DFT results

Compound; Functional; Work of separation W_sep [J m⁻²]; Smallest cross-interface atomic separation [Å]; Contact potential difference (CPD) [eV]
Fm-3m ScS(100) on Fm-3m LaH2(110); r2SCAN+rVV10; 0.90; 2.15; 1.06